Task: estimate the ωB97X-D3(BJ) result for gaseous YCl3(PMe3) (name: trichloro(trimethylphosphine)yttrium).
Answer: Y-Cl distance (center to ligand) 2.465 Å, Y-P distance 2.775 Å, Cl-Y-Cl angle 120 degrees, smallest Cl-Y-P angle 91 degrees and largest Cl-Y-P angle 93 degrees